DFT results

Rb2In2As2O (space group C2/m), (010) surface, 10.7 Å film by BEEF-vdW -> IP 4.18 eV
intermetallic Ta8Ni (space group I4/mmm) by EAM (force field) (remark: without LO-TO splitting) -> top zone-centre optical mode 160 cm⁻¹
Ti2GaSi3 (titanium gallium silicide) (space group Amm2) by PBEsol -> formation energy per atom -0.62 eV/atom
LiNbO3-type TiZnO3 (space group R3c), Mo incorporated on the Zn sublattice (MoZn), 1/8 substitution by mBEEF -> net spin magnetic moment per cell 1.999 Bohr magnetons
BaPbAl4S8 (barium lead aluminum sulfide) (space group P422) by r²SCAN0 -> calculated energy band gap 4.95 eV
ordered TiNbSi1.25Ge0.75 (space group Pm), Sb incorporated on the Si sublattice (SbSi) (site 3 of 5), 1/10 substitution by PBEsol -> substitutional energy 1.23 eV
intermetallic In8Sn3(110) slab (space group C2/m), 13.0 Å thick by r²SCAN -> vacuum work function 4.03 eV
intermetallic MgHfCuZn (space group F-43m) by r²SCAN+SOC -> density of states within about 0.4 eV of the Fermi energy 0.335 states/eV per atom
SrP (space group P-62m), Se substituting for P (site 1 of 2), 1 in 18 by PBEsol -> substitutional energy -0.48 eV
Th2S2SeH2 (space group R-3m) by r²SCAN+D3(BJ) (remark: doubtful) -> hole conductivity effective mass (directional harmonic mean) 1.134 m₀
As2Se3 (space group C2/m), Re incorporated on the As sublattice (ReAs) (6-fold site), 1/12 substitution by MS2 -> net spin magnetic moment per cell 2 Bohr magnetons, largest single-site spin moment (m_max) 1.306 Bohr magnetons
intermetallic Mn3Ir2Pt10Ga (space group Pmm2), two widely spaced dopants by r²SCAN+rVV10 (remark: doubtful: it includes the strain energy of another functional's geometry) -> pair interaction energy (negative = attractive) 0.120 eV
BPSe4 (space group I-4), neutral H at an interstitial site (H_i), supercell size: 30 atoms by HLE17 (remark: doubtful) -> calculated largest Eg near the Fermi energy 0.597 eV
CaPb2Te3 (space group Immm), (010) surface, 16.0 Å film by r²SCAN+rVV10 -> IP 4.67 eV
intermetallic In3LaY2Ga3 (space group Amm2) by r²SCAN -> formation energy per atom -0.62 eV/atom
CaCu4As2 (calcium copper arsenide) (space group R-3m), Hg incorporated on the Cu sublattice (HgCu) (next to 4 As and 6 Cu), 1/16 substitution by HSE06 -> density of states within about 0.4 eV of the Fermi energy 0.112 states/eV per atom